Compound  Symmetry  Case  experiment  Method  Result
Sr$_{4}$PbO$_{5}$ (strontium lead oxide)  C2/m, monoclinic  -  -  DFT-r2SCAN  density 6.13 g/cm³; energy above competing phases 26 meV/atom; cohesive energy 5.01 eV/atom
rhombohedral BTO  -  -  BaTiO3 (P4mm): formation enthalpy -394.8 kcal/mol  r2SCAN+rVV10  energy of formation -3.49 eV per atom
NaCaDyZn$_{3}$O$_{6}$  P2$_{1}$2$_{1}$2$_{1}$, orthorhombic  -  -  DFT-r2SCAN  shear modulus 61.4 GPa; Young's modulus 156 GPa
Ru3OsSi4  R-3m  -  -  DFT-r2SCAN  plasma energy in r2SCAN 6.17 eV; resistivity at 300 K of a square wire 8 nm wide in r2SCAN 23.4 μΩ cm; phonon-limited resistivity at 77 K by Ziman's formula in r2SCAN 0.62 μΩ cm; Drude lifetime of the electrons at 300 K in r2SCAN 29.6 fs; rise of the phonon-limited resistivity with temperature at 300 K in r2SCAN 0.381 % per K; ratio of the highest to the lowest resistivity by direction in r2SCAN 1.05
Ni3CuAl5  R3m  spin-orbit: if heavy  -  DFT-r2SCAN  phonon-limited resistivity at 300 K along the best direction in r2SCAN, with any correction for spin-orbit coupling 7.73 μΩ cm; ratio of the highest to the lowest resistivity by direction in r2SCAN, with any correction for spin-orbit coupling 1.62; phonon-limited resistivity at 77 K by Ziman's formula in r2SCAN, with any correction for spin-orbit coupling 1.08 μΩ cm; rise of the phonon-limited resistivity with temperature at 300 K in r2SCAN, with any correction for spin-orbit coupling 0.387 % per K; Drude lifetime of the electrons at 300 K 16.2 fs; plasma energy in r2SCAN 5.84 eV
LiInSi  F-43m  -  -  r2SCAN+rVV10  shear modulus 47 GPa; Young's modulus 111 GPa
MgHg$_{2}$Se$_{3}$ (magnesium mercury selenide)  Cmc2$_{1}$, orthorhombic  (100) surface plane  -  r2SCAN+rVV10  surface energy 0.27 J/m²
wolframite-type gallium tantalate  P2/c, monoclinic  -  -  r2SCAN with the gap of HSE06, with independent particles  highest principal refractive index at 450 nm 2.21
RbK3O  P63/mmc  -  -  DFT-PBEsol  net moment 0.00 μB per atom
Ge$_{4}$Mo$_{3}$N$_{9}$  P$\bar{6}$m2, hexagonal  -  -  DFT-r2SCAN  energy of formation -0.35 eV per atom
MgCdSb$_{4}$ (magnesium cadmium antimonide)  F222, orthorhombic  -  -  r2SCAN+rVV10  density 5.54 g/cm³; cohesive energy 2.52 eV/atom
Zr$_{2}$O (zirconium oxide)  P$\bar{3}$1m, trigonal  (2$\bar{1}$$\bar{1}$1) surface plane  -  DFT-r2SCAN  work function 3.65 eV